First-principles data

crystal  space group  functional  theoretical smallest direct band-gap energy E_g,dir [eV]  mass per unit volume [g cm⁻³]  formation energy with respect to competing phases [meV atom⁻¹]
trigonal SnGe2Te3  P3m1, trigonal  HSEsol  0.77  6.40  20